DFT results

crystal  system  functional  remark  result
Al_Si substitutional defect at the (112) symmetric [1-10]-tilt grain boundary in C11b MoSi2  one solute per 0.82 nm² of boundary area  GGA-PBEsol  not checked against measurements  minimum segregation energy over all sites, relative to a substitutional site in bulk MoSi2 (negative if bound) -0.10 eV
Si substituting for Mo at the coincidence interface of tetragonal MoSi2(110) with TiN(001)  antisite on the Mo sublattice at 1.2 Å from the interfacial plane, 1.06 nm² per antisite, 6:12 supercell matching, rotation 1.7°, in-plane strain in TiN of 2.7% and -3.8%  r²SCAN  not checked against measurements; an idealized interface, with no sites tried inside the TiN  E_seg relative to a substitutional site in bulk MoSi2 (negative if bound) -3.30 eV